{"compound": "Cu (111), bare", "system": "bis(ethylcyclopentadienyl)ruthenium adsorbed on a full inhibitor layer of 1-hexene (bound by BuCHCH2 → C6H11* + ½ H2; 2.7 per nm²), less one molecule per cell,, A = 1.48 nm² per cell", "method": "optB88-vdW//r2SCAN+rVV10", "remark": "not checked against measurements; the inhibitors move aside, over an unknown barrier", "E_ads of the molecule (negative = bound) [eV]": -1.41}
{"compound": "methylated amorphous SiO2 (a model of SiOCH), with 2.8 Si-CH3 and 1.4 OH per nm²", "system": "dicobalt hexacarbonyl tert-butylacetylene adsorbed, 1.45 nm² cell", "method": "optB88-vdW//r2SCAN+rVV10", "remark": "not checked against measurements; one patch of a glass that a learned potential made; the slab may have a lower form", "E_ads of the molecule (negative = bound) [eV]": -0.97}
{"compound": "bare Ru(0001)", "system": "tricarbonyl(trimethylenemethane)ruthenium adsorbed on a full inhibitor layer of (3-aminopropyl)triethoxysilane (bound by APTES → SiC9H22NO3* + ½ H2; 1.3 per nm²), less one molecule per cell,, 1.57 nm² cell", "method": "optB88-vdW//r2SCAN+rVV10", "remark": "not checked against measurements", "E_ads of the molecule (negative = bound) [eV]": -0.89}
{"compound": "W (110), bare", "system": "tetrakis(dimethylamido)hafnium adsorbed on a full inhibitor layer of (3-aminopropyl)triethoxysilane (bound by APTES → SiC7H18NO2* + C2H5O*; 1.3 per nm²), less one molecule per cell,, A = 1.48 nm² per cell", "method": "rev-vdW-DF2//r2SCAN+rVV10", "remark": "not checked against measurements; the inhibitors move aside, over an unknown barrier", "E_ads of the molecule (negative = bound) [eV]": -2.02}
{"compound": "amorphous HfO₂ surface bearing 6.7 OH groups per nm²", "system": "diethylzinc adsorbed on a full inhibitor layer of aniline (bound by aniline + OH* → C6H6N* + H2O; 4.2 per nm²), A = 1.19 nm² per cell", "method": "rev-vdW-DF2//r2SCAN+rVV10", "remark": "not checked against measurements; one patch of a glass that a learned potential made", "E_ads of the molecule (negative = bound) [eV]": -0.46}
{"compound": "clean TiN(100)", "system": "tris(cyclopentadienyl)lanthanum adsorbed, A = 1.16 nm² per cell", "method": "optB88-vdW//r2SCAN+rVV10", "remark": "not checked against measurements", "E_ads of the molecule (negative = bound) [eV]": -1.30}
{"compound": "amorphous Si₃N₄ with surface densities of 4.3 NH₂ and 4.3 NH per nm²", "system": "tricarbonyl(trimethylenemethane)ruthenium adsorbed on a full inhibitor layer of pinacolborane (bound by HBpin + H* → BC6H12O2* + H2; 1.7 per nm²), A = 1.16 nm² per cell", "method": "optB88-vdW//r2SCAN+rVV10", "remark": "not checked against measurements; one patch of a glass that a learned potential made; the slab has a lower form", "E_ads of the molecule (negative = bound) [eV]": -0.76}